| Formula | Symmetry | System | Method | Remark | Result |
|---|---|---|---|---|---|
| Sb2Te3 | - | sheet, biaxial in-plane strain ε = -0.5% | PBE+D3(BJ) | - | E_strain 0.542 meV/atom; average in-plane stress (tensile positive) -0.408 N/m |
| ordered ZnS0.5Te0.5 | R3m, #160 | under biaxial strain of +1.6% in the (0001) plane, other dimensions fixed | PBE+D3 | - | E_strain 5.051 meV/atom; average in-plane stress (tensile positive) 2.028 GPa |
| 4H-Ge | P6_3/mmc, #194 | +2.25% isotropic strain within the (10-10) plane | DFT-PBEsol | doubtful | E_strain 10.75 meV/atom |
| Co7Fe | P4/mmm, #123 | under +1.12% shear between [110] and [001] | EAM (force field) | - | E_strain 0.430 meV/atom; shear stress 1.106 GPa |
| AgIn | Pm, #6 | +1.6% isotropic strain within the (001) plane | SevenNet-l3i5 (machine-learned potential) | - | E_strain 1.003 meV/atom; average in-plane stress (tensile positive) 0.455 GPa |
| YNi2Si2 | I4/mmm | +2.25% biaxial strain in the (001) plane | MACE-MPA-0 (machine-learned potential) | - | E_strain 8.392 meV/atom; average in-plane stress (tensile positive) 3.872 GPa |
| HfO9Sr3Ti2 | P4/mmm, #123 | -1.2% strain applied along the [001] axis | DFT-r2SCAN | - | E_strain 2.000 meV/atom; longitudinal stress in uniaxial tension (+) or compression (−) -4.112 GPa |
| ordered In1.5Al0.5O3 | R3, #146 | under +3.6% shear between [1-100] and [0001] | MACE-MPA-0 (machine-learned potential) | - | E_strain 3.433 meV/atom; shear stress 2.549 GPa |
| CoNi3Pt2Si6 | P4mm, #99 | +1% isotropic strain within the (001) plane | SevenNet-l3i5 (machine-learned potential) | - | E_strain 1.234 meV/atom; average in-plane stress (tensile positive) 1.538 GPa |
| PtS2Se2Sn | Pm, #6 | -2.4% strain applied along the [010] axis | MACE-MPA-0+D3(BJ) (machine-learned potential) | - | E_strain 4.205 meV/atom; longitudinal stress in uniaxial tension (+) or compression (−) -2.555 GPa |
| corundum-type In2O3 | R-3c, #167 | +1% isotropic strain within the (11-20) plane | PET-OMat-S+D3(BJ) (machine-learned potential) | - | E_strain 1.795 meV/atom; average in-plane stress (tensile positive) 2.170 GPa |
| O2PbSn | P4mm, #99 | under biaxial strain of -4.5% in the (001) plane, other dimensions fixed | r2SCAN+rVV10 | - | E_strain 51.01 meV/atom; average in-plane stress (tensile positive) -10.69 GPa |